Within DFT (LDA), orthorhombic Zn$_2$GaNO$_2$ (Cmc2$_1$) (remark: doubtful: it includes the strain energy of another functional's geometry) is found to have an enthalpy of formation of -1.40 eV/atom.
Within DFT-HSE06, rhombohedral CdInBiSe (R3m) (remark: doubtful: it includes the strain energy of another functional's geometry) is found to have an enthalpy of formation of -0.36 eV/atom.
Within rSCAN, rhombohedral Ti$_2$Pt$_2$GeC (R3m) is found to have an enthalpy of formation of -0.22 eV/atom.
Fr2MoOI5 (I4mm) was studied in DFT-r2SCAN (remark: not the ground state), where its enthalpy of formation equals -1.35 eV/atom.
Sc2NbVO7 (Cm) was studied in LAK (remark: doubtful: it includes the strain energy of another functional's geometry), where its enthalpy of formation equals -3.28 eV/atom.
Within DFT-PBEsol, tetragonal ordered LaOBr$_{0.25}$Cl$_{0.25}$I$_{0.5}$ (I4mm) (remark: doubtful: it relaxed to a cell whose proportions differ from the given one's by over 8%) is found to have an enthalpy of formation of -3.04 eV/atom.
monoclinic LuAlBr$_4$Cl$_2$ (C2) was studied in r2SCAN+D3(BJ), where its enthalpy of formation equals -1.97 eV/atom.
Within HSE06+D3(BJ), trigonal ordered Al$_{0.25}$Ga$_{0.75}$OF (P3m1) is found to have an enthalpy of formation of -2.53 eV/atom.
monoclinic Sc$_7$InO$_{12}$ (Pm) was studied in vdW-DF2, where its enthalpy of formation equals -3.47 eV/atom.
V6N (P-31m) was studied in DFT-r2SCAN, where its enthalpy of formation equals -0.32 eV/atom.
Within DFT-HSE06, hexagonal HfPtGe (P-62m) (remark: doubtful: it includes the strain energy of another functional's geometry) is found to have an enthalpy of formation of -1.02 eV/atom.
monoclinic NiAuBi$_3$ (P2$_1$/m) was studied in PET-OMat-S (machine-learned potential), where its enthalpy of formation equals -0.02 eV/atom.
Within DFT-PBEsol, tetragonal cesium azide is found to have an enthalpy of formation of -0.22 eV/atom. When it is measured, the formation enthalpy is -2.4 kcal/mol (298 K).
Within DFT (LDA), monoclinic K$_2$PtSeS (C2/c) is found to have an enthalpy of formation of -1.00 eV/atom.
Within DFT-HSE06, rhombohedral platinum(II) sulfide (PtS) (R3m) is found to have an enthalpy of formation of -0.14 eV/atom. In experiments on PtS (cooperite, P42/mmc), the formation enthalpy is -81.6 kJ/mol.
orthorhombic Ga$_2$BiSbO$_8$ (Cmmm) was studied in MACE-MPA-0 (machine-learned potential), where its enthalpy of formation equals -1.56 eV/atom.
In4PNSb2 (Amm2) was studied in AM05, where its enthalpy of formation equals 0.09 eV/atom.
Within DFT-r2SCAN, cubic ordered Sr$_{0.5}$Ca$_{0.5}$In$_2$O$_4$ (F-43m) is found to have an enthalpy of formation of -2.21 eV/atom.
tetragonal CoIrPt$_8$ (P4/m) was studied in OFR2, where its enthalpy of formation equals -0.01 eV/atom.
Within vdW-DF-cx, tetragonal SrAg$_2$GaGe (I4mm) is found to have an enthalpy of formation of -0.39 eV/atom.
chalcopyrite silver aluminum sulfide was studied in mBEEF, where its enthalpy of formation equals -0.91 eV/atom.
Within DFT-PBEsol, orthorhombic Co$_4$Pt$_2$Ni$_2$AlSi$_3$ (Fmm2) is found to have an enthalpy of formation of -0.35 eV/atom.
Within DFT-PBEsol, CuPF6 (Fm-3m) is found to have an enthalpy of formation of -2.15 eV/atom.
cubic MgAuSb (F-43m) was studied in DFT-HSE06 (remark: doubtful: it includes the strain energy of another functional's geometry), where its enthalpy of formation equals -0.48 eV/atom.